Calculated properties

ZrSiO4 in non-crystalline form, one N2 molecule, at one cell's bottleneck, in a ring of 1 Zr, 6 Si and 7 O atoms, centred 1.69 Å from the nearest atom of the undisturbed glass, closest contact N to O 2.46 Å, at the transition state
functional: r2SCAN+rVV10
remark: a learned potential made the glass
largest harmonic wavenumber of the guest species with the host immobilized: 2450 cm^-1
harmonic vibrational frequency of the guest's 2nd highest mode with the glass atoms frozen: 360 cm^-1
3rd highest harmonic normal-mode frequency of the gas species with the glass network fixed: 340 cm^-1
4th highest harmonic vibrational wavenumber of the guest in the rigid glass: 240 cm^-1
5th highest harmonic vibrational wavenumber of the guest in the rigid glass: 230 cm^-1

an extra Ni atom in amorphous MgAl2O4, charge 0, mean over cells
functional: HSE06 on r2SCAN geometries
remark: not checked against measurements; a learned potential made the glass; an electronic state is unsure
Em (10 Å, from lowest-energy site): 2.22 eV

α-Al2O3, Be replacing Al, charge +1, spin 1, about C1 symmetry, nucleus: Al with 6 O at 1.84 to 2.02 Å, 1.98 Å from the atom with the most spin
functional: HSE06
remark: the isotropic part lacks core polarization
isotropic component of the aluminum-27 hyperfine interaction: -11.8 MHz
²⁷Al anisotropic hyperfine constant b (A∥ = a + 2b): -0.43 MHz

a-InZnO (In:Zn = 1:3), 13 non-hydroxyl O atoms (those within 4 Å of the defect) at two interstitial H from a split H2 (charge 0; as one H on metal and a hydroxyl; the metals nearest to either H are Zn at 1.6 Å, Zn at 2.3 Å, Zn at 2.4 Å, Zn at 2.4 Å and Zn at 2.6 Å)
functional: r²SCAN
remark: not checked against measurements; a learned potential made the glass
mean initial-state O 1s core-level shift (CLS) in binding energy vs. the same atoms without the defect: -0.05 eV

step MoF6* + B* → MoF5* + BF* on Mo(321) with a preadsorbed B coverage of 16.2 nm⁻², periodic surface cell of 1.11 square nanometres
functional: rev-vdW-DF2
remark: the search may have missed a lower arrangement of the layer
TS Mo···F distance (bond cleavage): 2.17 Å
d(F–B) at the transition state for the incipient bond: 1.83 Å
rigid-slab imaginary frequency at the first-order saddle point, given as a positive number: 297 cm^-1
net Bader charge of the adsorbate at the transition state: -1.17 e
ZPE correction to Ea,fwd: -0.06 eV

an O vacancy with added Cl near the interface of amorphous HfO2 on amorphous SiO2, 0.3 Å into the amorphous HfO2 from interface 1
functional: HISS
remark: one site in one model; a lower structure may be missing; not checked against measurements
DFT reaction energy of passivation against Cl2 molecules, EF at mid-gap in amorphous HfO2 (negative values exothermic): -1.78 eV
reaction energy for passivating the defect with HCl and liberating 1/2 H2, Fermi level at the middle of the amorphous HfO2 band gap (exothermic negative): -0.76 eV

cubic SrTiO3 [Pm-3m, no. 221], Au replacing Ti
functional: r2SCAN with HSE06 band edges
remark: a charge may not be stable; such peaks were too low in GaN
emission peak energy for radiative hole capture in charge state 0: 0.92 eV

4H-SiC, Tc replacing Si, 4H polytype, charge +1, spin 1, on the quasi-cubic site of Si, about C3v symmetry, nucleus: Si with 4 C at 1.88 to 1.90 Å, 3.15 Å from the atom with the most spin, mean of 9 alike
functional: HSE06
remark: the isotropic part lacks core polarization
²⁹Si principal hyperfine coupling constant (smallest in magnitude): -17.4 MHz
middle principal silicon-29 HFC value by magnitude: -17.6 MHz
²⁹Si A-tensor eigenvalue of greatest magnitude: -23.5 MHz

reaction CHCCHCHO* + O* → CHCCHCO* + OH* on the Rh(100) surface
functional: RPBE//rev-vdW-DF2
remark: not checked against measurements
reaction energy E_rxn, non-interacting separate adsorbates: -0.27 eV

NbC [Fm-3m], in tension along [110], other stresses relaxed
functional: RPBE
remark: past the first instability in r2SCAN
true stress at 40% elongation: 54.5 GPa
true stress at 42.5% elongation: 53.9 GPa
true stress at 45% elongation: 53.0 GPa

a-InGaO (In:Ga = 1:2), O atom (neighbours Ga at 1.88 Å (which has 4 O), Ga at 2.01 Å (5 O), In at 2.16 Å (5 O), In at 2.45 Å (5 O); 1.63 Å from the defect) at an O vacancy (charge +2; the missing O was bonded to 2 In and 1 Ga; nearest metals In at 2.1 Å, Ga at 2.2 Å, In at 2.5 Å, In at 2.9 Å and In at 3.1 Å), 1 eV smearing, energy calibration from the experimental ZnO peak position
functional: r2SCAN with a full core hole
remark: not checked against measurements; a learned potential made the glass; includes a lasting rearrangement of the glass
maximum cross section σ_max of the sole O K-edge absorption peak: 1.26 Mb

a-InZnO (In:Zn = 5:1), In atom (neighbours O at 2.13, 2.17, 2.20, 2.34 and 2.42 Å; H at 1.80 Å; nearest metal In at 3.23 Å; 1.8 Å from the defect) at an O vacancy holding two H (charge 0; as two H on metals; the missing O was bonded to 3 In; nearest metals In at 2.0 Å, In at 2.3 Å, In at 2.5 Å, Zn at 2.9 Å and In at 3.4 Å)
functional: LAK ΔSCF on r2SCAN geometries
remark: not checked against measurements; a learned potential made the glass
ΔBE(In 3d) relative to the In mean in the defect-free film: 0.08 eV

aqueous conversion of [Ge(C7H4O3)(OH)4]²⁻ (octahedral, singlet, ligand bound by 1 carboxyl O and 1 phenolic O) to [Ge(C7H4O3)(OH)4]²⁻ (trigonal bipyramidal, singlet, ligand bound by 1 phenolic O), ligand, in any protonation state: salicylate
functional: ωB97M-V/SMD//B3LYP-D4 with 12 explicit outer waters and a learned potential's vibrations
remark: not checked against measurements; unsure by about 10 kJ/mol
standard ΔG at 25 °C: 27.0 kJ/mol

rutile GeO2, Rh replacing Ge, charge +1, spin 1, about D2h symmetry, nucleus: Ge with 6 O at 1.85 to 1.90 Å, 3.47 Å from the atom with the most spin, mean of 4 alike
functional: HSE06
CQ(⁷³Ge): 15.8 MHz
η: 0.32
spin-up minus spin-down electron count in the atom's Voronoi cell: 0.000 electrons
integrated s spin density inside the atomic PAW sphere: -0.001 electrons
l = 1 component of the spin population in the atom's PAW sphere: -0.001 electrons
d-orbital spin population in the atom's PAW sphere: 0.001 electrons

zinc-blende InP, Sr replacing In, 1E20 defects/cc, defect charge -1, free-carrier scattering off
functional: HSE06 (partly with r2SCAN force constants) + T-matrix and Boltzmann transport
remark: the same calculation in r2SCAN missed its lab check on dopants that give free carriers; the defect's scattering is probably a little low
200 K lattice thermal conductivity: 32.8 W m⁻¹ K⁻¹
400 K lattice thermal conductivity: 18.9 W m⁻¹ K⁻¹
600 K lattice thermal conductivity: 13.1 W m⁻¹ K⁻¹

monoclinic (P21/c) Hf0.5Zr0.5O2 with Al on 3.12% of the cation sites and H on 1.56% of the anion sites, stress-free, one quasi-random Zr16Hf15AlO63H cell
functional: r2SCAN+rVV10
remark: not checked against measurements
ΔE vs. Pca2_1: -33.5 meV per formula unit

(Li, V)-codoped w-AlN with Li on 12.5% and V on 12.5% of cation sites, fully relaxed, single Al36Li6V6N48 SQS
functional: r2SCAN+rVV10
total magnetic moment of the cell (spin only, ferromagnetic initialization): 2 μB

V_O–F pair near the SiO2/GaN heterointerface on the polar faces, a-SiO2/GaN(000-1) N-face, interface 2, 1.4 Å into the a-SiO2
functional: HSE06
remark: one site in one model; includes a wider rearrangement of the stack; not checked against measurements
ΔE_rxn for passivation at EF = (EC + EV)/2 of GaN (molecular F2 reservoir, negative = exothermic): -3.45 eV
passivation energy using HF, liberating 1/2 H2, negative when exothermic, with EF at gap centre of GaN: -0.54 eV

HF2⁻-mediated Si–O bond scission in aqueous SiF3-OSn(OH)3 (a molecular model of tin silicate), 3 added explicit waters, c(etchant) = 1 mol/L, associative path instead of the lowest path located
functional: ωB97M-V/C-PCM//B3LYP-D4
remark: this method missed its lab check; the metal has fewer neighbors than in many solids, so may react far more easily than its film; the metal may hold too few waters; forms with a further bridge, which can be much lower, were left out
ΔG‡ at 25 °C (maximum rise in G from the reactants or any prior minimum): 45.8 kJ/mol

SnF4(001), reaction Sn* + 4 F* + 4 NH3(g) → Sn vacancy + Sn(NH2)4(g) + 4 HF(g) at a top Sn atom (originally bonded to 6 F), 1.65 nm² cell
functional: RPBE//r2SCAN+rVV10
remark: r2SCAN+rVV10 missed its lab check on which materials etch
energy change of the overall reaction per etched atom: 3.76 eV

H_i at the SiO2/Al0.25Ga0.75N interface for both polarities of Al0.25Ga0.75N, SiO2 on N-face Al0.25Ga0.75N(000-1), interface 2, 2.6 Å deep in the Al0.25Ga0.75N, 1 N neighbours for q = +1, 3 Al for q = -1
functional: HISS
remark: one site in one model; shallow levels aren't counted; its depth differs with its charge
most stable defect charge state with the Fermi energy at the valence-band maximum of Al0.25Ga0.75N: 1 e
charge state with the lowest formation energy for EF at the CBM of Al0.25Ga0.75N: -1 e

monoclinic HfO2 [P21/c], Mg on Hf's site next to Zr on Hf's site, charge -1, spin 1/2, about C1 symmetry, nucleus: Hf with 7 O at 2.04 to 2.23 Å, 2.23 Å from the atom with the most spin
functional: DD-PBE0 on HSE06 geometries
remark: this charge is never the stable one
spin-up minus spin-down electron count in the atom's Voronoi cell: -0.011 electrons

HfO2 (polar orthorhombic, Pca2_1) co-doped with La on 3.12% and Y on 3.12% of cation sites, with charge-compensating vacancies on 1.56% of the O sublattice, no applied stress, one quasirandom Hf30LaYO63 supercell, lowest-energy route found for polarity inversion of 32 f.u., path unconstrained
functional: r2SCAN+rVV10
average volume per cation in the transition-state structure: 33.25 Å³
computed energy gap (at the transition state): 4.13 eV

bare ZnS(110) of the F4̄3m zinc-blende polymorph, etch step *ZnCl + HCl(g) → *ZnCl-Cl + H (on 1 S) (HCl splitting its H-Cl bond; once the site has reacted with 1 HCl), in-plane supercell area: 1.22 nm2
functional: r2SCAN+rVV10
zero-point correction to the adsorption energy before reaction: 0.03 eV
zero-point contribution to the reaction energy, referenced to the separated reactants and taken to the product: 0.04 eV